- InAl4N5 (I-4): PET-OMAD-S (machine-learned potential) formation energy -1.2 eV per atom
- TiWMoSi6 (Fmm2): TM formation energy -0.6 eV per atom
- CaCu2SiO4 (I-42m): r2SCAN formation energy -2.0 eV per atom
- PdRh2 (I4/mmm): MS2 formation energy 0.1 eV per atom
- InGa3P2Sb2 (C2): LDA formation energy -0.2 eV per atom
- SnGe7Si4 (P3m1): WC formation energy 0.1 eV per atom
- MgLa3O (Pm-3m): r2SCAN formation energy -1.3 eV per atom
- CaCu4P2 (R-3m): rMS-RPBEl (remark: doubtful: it includes the strain energy of another functional's geometry) formation energy -0.4 eV per atom
- NiAlAs (F-43m): SCAN formation energy -0.5 eV per atom
- CdZnSeTe (I212121): PBEsol+D3(BJ) (remark: doubtful: it includes the strain energy of another functional's geometry) formation energy -0.3 eV per atom
- Pd5SnAs (P4/mmm): r²SCAN+D3(BJ)-ATM formation energy -0.5 eV per atom
- Ba2TiZrO6 (Amm2): LDA (remark: doubtful: it includes the strain energy of another functional's geometry) formation energy -3.6 eV per atom